Simulation summary

r²SCAN gives Pca2₁ ZrO2 with 3.12% Te on the cation sites (stress-free, Zr31TeO64 SQS supercell, one configuration) (remark: not checked against measurements) a lattice constant a of 5.298 Å, a lattice constant b of 5.080 Å and a lattice constant c of 5.103 Å. DFT-LDA gives perovskite SrTiO3 with 2 Y for Sr and 1 Sr vacancy in 4 formula units (lowest arrangement found, stress-free, space group Pm, pseudocubic axes a ≤ b ≤ c) (remark: not checked against measurements) a lattice constant a of 3.751 Å, a lattice constant b of 3.779 Å, a lattice constant c of 3.815 Å, a volume per formula unit of 54.06 Å³, a mean bond angle at the anions that join octahedra of 152.8 degrees and a largest deviation of a cell angle from 90° of 1.3 degrees. GGA-PBEsol predicts that zb-ZnO:Sr with Sr on 8.33% of cation sites (stress-free, Zn44Sr4O48 SQS supercell, one configuration) (remark: not checked against measurements) has a lattice constant a of 4.615 Å. GGA-PBEsol predicts that rutile TiO2 with 1 Al for Ti and 1 interstitial H in 16 formula units (lowest arrangement found, stress-free, space group P1, the ideal rutile cell's axes a ≤ b) (remark: not checked against measurements; the rutile cell can't hold a distortion that may lower it) has a lattice constant a of 4.560 Å, a lattice constant b of 4.626 Å, a lattice constant c of 2.937 Å, a volume per formula unit of 30.97 Å³ and a largest deviation of a cell angle from 90° of 0.4 degrees. r²SCAN+rVV10 gives rutile TiO2 with 1 Zn for Ti and 1 O vacancy in 8 formula units (lowest arrangement found, stress-free, space group Cm, the ideal rutile cell's axes a ≤ b) (remark: not checked against measurements) a lattice constant a of 4.605 Å, a lattice constant b of 4.605 Å, a lattice constant c of 2.977 Å, a volume per formula unit of 31.55 Å³ and a largest deviation of a cell angle from 90° of 1.7 degrees. GGA-PBEsol gives Pca2₁ HfO2 with 6.25% Si on the cation sites ((001) film, -2% epitaxial strain, one Hf30Si2O64 SQS supercell) (remark: not checked against measurements) a lattice constant a of 5.159 Å, a lattice constant b of 4.888 Å and a lattice constant c of 5.084 Å. GGA-PBEsol predicts that zinc blende GaN with Sc on 37.5% of the cation sites (stress-free, one quasi-random Ga30Sc18N48 cell) has a lattice constant a of 4.629 Å. GGA-PBEsol predicts that zinc blende Al0.67Sc0.33N with B on 8.33% of the cation sites (stress-free, one quasi-random Al28Sc16B4N48 cell) (remark: not checked against measurements) has a lattice constant a of 4.491 Å. r²SCAN gives Mg+Ti co-substituted rocksalt AlN (cation-site fractions: 8.33% Mg, 8.33% Ti) (stress-free, Al40Mg4Ti4N48 SQS supercell, one configuration) (remark: not checked against measurements) a lattice constant a of 4.082 Å. GGA-PBEsol predicts that polar orthorhombic (Pca21) ZrO2 with La on 6.25% of the cation sites and compensating vacancies on 1.56% of the O sites ((001) film at -2% biaxial strain, one quasi-random Zr30La2O63 cell) (remark: not checked against measurements) has a lattice constant a of 5.179 Å, a lattice constant b of 4.975 Å and a lattice constant c of 5.189 Å. r²SCAN predicts that wurtzite-structure Al0.75Sc0.25N with 16.7% of its cation sites occupied by La ((0001) film, -1% epitaxial strain, one Al28Sc12La8N48 SQS supercell) (remark: not checked against measurements) has a lattice constant a of 3.336 Å and a lattice constant c of 5.274 Å. DFT-LDA gives the perovskite modification of BaZrO3 (pseudomorphic (111) layer, equibiaxial strain +2%, crystal symmetry R-3c, pseudocubic axis convention a ≤ b ≤ c) (remark: not checked against measurements) a lattice constant a of 4.180 Å, a lattice constant b of 4.180 Å, a lattice constant c of 4.180 Å, a volume per formula unit of 72.95 Å³, a mean bond angle at the anions that join octahedra of 170.4 degrees and a largest deviation of a cell angle from 90° of 1.4 degrees. r²SCAN+rVV10 predicts that Ca/Si co-substituted wurtzite GaN with cation-site fractions of 12.5% Ca and 12.5% Si (stress-free, Ga36Ca6Si6N48 SQS supercell, one configuration) (remark: not checked against measurements) has a lattice constant a of 3.220 Å and a lattice constant c of 5.203 Å. GGA-PBEsol gives Ca/Ti co-substituted wurtzite AlN with cation-site fractions of 16.7% Ca and 16.7% Ti ((0001) film, +3% epitaxial strain, one Al32Ca8Ti8N48 SQS supercell) (remark: not checked against measurements) a lattice constant a of 3.352 Å and a lattice constant c of 4.921 Å. GGA-PBEsol predicts that Ca/Hf co-substituted wurtzite AlN with cation-site fractions of 8.33% Ca and 8.33% Hf ((0001) film, -1% epitaxial strain, one Al40Ca4Hf4N48 SQS supercell) (remark: not checked against measurements) has a lattice constant a of 3.178 Å and a lattice constant c of 5.087 Å. DFT-LDA gives a rutile cell of 8 TiO2 formula units with 1 Ti replaced with Mg and 1 O atom removed (minimum-energy configuration among those examined, no residual stress, sp. gr. Cm, rutile parent-cell axes (a ≤ b)) (remark: not checked against measurements) a lattice constant a of 4.565 Å, a lattice constant b of 4.565 Å, a lattice constant c of 2.952 Å, a volume per formula unit of 30.76 Å³ and a largest deviation of a cell angle from 90° of 1.5 degrees. r²SCAN gives the tungsten nitride W2N [I4_1/amd] (remark: the lattice has imaginary phonons at 295 K in one or more functionals) a lattice constant a of 4.288 Å and a lattice constant c of 7.858 Å. r²SCAN+rVV10 gives gallium- and tantalum-doped TiO2 anatase (1 Ga and 1 Ta in place of titanium in 16 formula units) (lowest-energy configuration found, zero stress, space group Pmm2, ideal anatase axes a ≤ b) (remark: not checked against measurements) a lattice constant a of 3.778 Å, a lattice constant b of 3.780 Å, a lattice constant c of 9.591 Å and a volume per formula unit of 34.24 Å³. DFT-LDA gives AlN, layered hexagonal, buckling suppressed by constraint, Cr dopant on 16.7% of cation sites (stress-free, Al40Cr8N48 SQS supercell, one configuration) (remark: not checked against measurements; an electronic state is unsure) a lattice constant a of 3.299 Å and a lattice constant c of 4.073 Å. GGA-PBEsol predicts that layered hexagonal (held flat) AlN with Y on 16.7% of the cation sites (clamped to the wurtzite phase's (0001) plane at 0% biaxial strain, one quasi-random Al40Y8N48 cell) (remark: not checked against measurements) has a lattice constant a of 3.230 Å and a lattice constant c of 4.628 Å. r²SCAN gives Pt3Ge [I4/mcm] (remark: the lattice has imaginary phonons at 295 K in one or more functionals) a lattice constant a of 5.532 Å and a lattice constant c of 7.985 Å. r²SCAN predicts that wurtzite GaN with Be on 18.8% of the cation sites and compensating vacancies on 6.25% of the N sites (stress-free, one quasi-random Ga39Be9N45 cell) (remark: not checked against measurements) has a lattice constant a of 3.146 Å and a lattice constant c of 5.109 Å. r²SCAN gives La-substituted wurtzite AlN (16.7% of all cation sites) with neighboring c-plane cation layers filled one by one (Al40La8N48 cell at its equilibrium lattice parameters) (remark: not checked against measurements) a lattice constant a of 3.228 Å and a lattice constant c of 5.297 Å. GGA-PBEsol gives AlB2-type MgB2 [P6/mmm] a lattice constant a of 3.064 Å and a lattice constant c of 3.498 Å. In the lab, it shows a = 3.086, c = 3.521 Å (polycrystal, 298 K, sintered 1100 C 1 h, XRD Rietveld refinement). GGA-PBEsol gives Sc-substituted wurtzite GaN (25% of all cation sites) with neighboring c-plane cation layers filled one by one (Ga36Sc12N48 cell at its equilibrium lattice parameters) a lattice constant a of 3.253 Å and a lattice constant c of 5.268 Å. GGA-PBEsol gives rutile TiO2 with 2 Al for Ti and 1 O vacancy in 8 formula units (lowest arrangement found, (001) film at +2% biaxial strain, space group Cm, the ideal rutile cell's axes a ≤ b) (remark: not checked against measurements) a lattice constant a of 4.640 Å, a lattice constant b of 4.640 Å, a lattice constant c of 2.913 Å, a volume per formula unit of 31.33 Å³ and a largest deviation of a cell angle from 90° of 1.9 degrees. DFT-LDA gives polar orthorhombic (Pca21) ZrO2 with Sr on 3.12% of the cation sites and W on 3.12% of the cation sites (stress-free, one quasi-random Zr30SrWO64 cell) (remark: not checked against measurements) a lattice constant a of 5.222 Å, a lattice constant b of 5.029 Å and a lattice constant c of 5.046 Å. GGA-PBEsol predicts that Pca2_1 Hf0.5Zr0.5O2:(Al,Y) with 6.25% Al and 6.25% Y on the cation sublattice and 3.12% charge-compensating V_O on the O sublattice (stress-free, Hf14Zr14Al2Y2O62 SQS supercell, one configuration) (remark: not checked against measurements) has a lattice constant a of 5.225 Å, a lattice constant b of 5.043 Å and a lattice constant c of 5.056 Å. r²SCAN+rVV10 gives wurtzite ZnO with Mg on 50% of the cation sites ((0001) film at -2% biaxial strain, one quasi-random Zn24Mg24O48 cell) (remark: not checked against measurements) a lattice constant a of 3.182 Å and a lattice constant c of 5.244 Å. r²SCAN+rVV10 gives wurtzite Ga0.875Sc0.125N, 180° domain wall, (11-20) wall plane ({11-20} inversion domain boundary, 240 sites, one random draw of the alloy disorder) a lattice constant a (of a single domain) of 3.220 Å and a lattice constant c (of a single domain) of 5.195 Å. DFT-LDA gives zinc blende AlN with Y on 4.17% of the cation sites (stress-free, one quasi-random Al46Y2N48 cell) (remark: not checked against measurements) a lattice constant a of 4.377 Å. r²SCAN+rVV10 predicts that wurtzite AlN with B on 8.33% of the cation sites and Y on 8.33% of the cation sites (stress-free, one quasi-random Al40B4Y4N48 cell) (remark: not checked against measurements) has a lattice constant a of 3.138 Å and a lattice constant c of 4.949 Å.